Simulation summary

Compound, Symmetry, Method, Result
tetragonal Pd5SiTi, P4/mmm, HSE06, stiffness matrix element C33 289.9 GPa; stiffness matrix element C44 76.09 GPa; Poisson's ratio from the Hill-averaged bulk and shear moduli 0.328; longitudinal acoustic velocity (polycrystalline average) 5.462 km s⁻¹; shear sound speed (polycrystalline) 2.765 km s⁻¹; Debye temperature from elastic constants 375.6 K
rhombohedral AgO2Y, R-3m, r2SCAN, stiffness matrix element C33 265.8 GPa; stiffness matrix element C44 9.39 GPa; Poisson's ratio from the Hill-averaged bulk and shear moduli 0.378
tetragonal CuIn3P2Te2, P-4m2, r2SCAN, stiffness matrix element C33 81.77 GPa; stiffness matrix element C44 36.06 GPa; Poisson's ratio from the Hill-averaged bulk and shear moduli 0.295; longitudinal acoustic velocity (polycrystalline average) 4.180 km s⁻¹; shear sound speed (polycrystalline) 2.254 km s⁻¹; Debye temperature from elastic constants 246.9 K
tetragonal Fe6IrPtTi8, I4/mmm, PBEsol, stiffness matrix element C33 311.6 GPa; stiffness matrix element C44 67.25 GPa; Poisson's ratio from the Hill-averaged bulk and shear moduli 0.334; longitudinal acoustic velocity (polycrystalline average) 6.037 km s⁻¹; shear sound speed (polycrystalline) 3.013 km s⁻¹; Debye temperature from elastic constants 427.6 K
rhombohedral Au2Br6Te, R-3, r2SCAN+D3(BJ), stiffness matrix element C33 26.10 GPa; stiffness matrix element C44 5.90 GPa; Poisson's ratio from the Hill-averaged bulk and shear moduli 0.385
hexagonal Ni3Sb, P6_3/mmc, PBEsol, stiffness matrix element C33 298.9 GPa; stiffness matrix element C44 54.09 GPa; Poisson's ratio from the Hill-averaged bulk and shear moduli 0.348; longitudinal acoustic velocity (polycrystalline average) 5.298 km s⁻¹; shear sound speed (polycrystalline) 2.555 km s⁻¹; Debye temperature from elastic constants 369.1 K
tetragonal Pd8W, I4/mmm, r2SCAN, stiffness matrix element C33 264.2 GPa; stiffness matrix element C44 101.1 GPa; Poisson's ratio from the Hill-averaged bulk and shear moduli 0.340; longitudinal acoustic velocity (polycrystalline average) 4.847 km s⁻¹; shear sound speed (polycrystalline) 2.386 km s⁻¹; Debye temperature from elastic constants 324.5 K
hexagonal CrMoN4Ru2, P-6m2, PBEsol, stiffness matrix element C33 677.1 GPa; stiffness matrix element C44 37.16 GPa; Poisson's ratio from the Hill-averaged bulk and shear moduli 0.375
RbKBa2P2, P-4m2, PBEsol, stiffness matrix element C33 47.96 GPa; stiffness matrix element C44 8.00 GPa; Poisson's ratio from the Hill-averaged bulk and shear moduli 0.311; longitudinal acoustic velocity (polycrystalline average) 3.388 km s⁻¹; shear sound speed (polycrystalline) 1.775 km s⁻¹; Debye temperature from elastic constants 178.1 K
Nb4Zn3, P6/mmm, r2SCAN, stiffness matrix element C33 318.7 GPa; stiffness matrix element C44 90.57 GPa; Poisson's ratio from the Hill-averaged bulk and shear moduli 0.243; longitudinal acoustic velocity (polycrystalline average) 6.042 km s⁻¹; shear sound speed (polycrystalline) 3.522 km s⁻¹; Debye temperature from elastic constants 461.0 K
tetragonal Nb3Pt2, I4/mmm, PBEsol, stiffness matrix element C33 346.0 GPa; stiffness matrix element C44 76.17 GPa; Poisson's ratio from the Hill-averaged bulk and shear moduli 0.358; longitudinal acoustic velocity (polycrystalline average) 4.853 km s⁻¹; shear sound speed (polycrystalline) 2.284 km s⁻¹; Debye temperature from elastic constants 299.6 K
hexagonal AsAuZn, P6_3mc, PBEsol, stiffness matrix element C33 69.42 GPa; stiffness matrix element C44 15.49 GPa; Poisson's ratio from the Hill-averaged bulk and shear moduli 0.416; longitudinal acoustic velocity (polycrystalline average) 3.205 km s⁻¹; shear sound speed (polycrystalline) 1.216 km s⁻¹; Debye temperature from elastic constants 151.1 K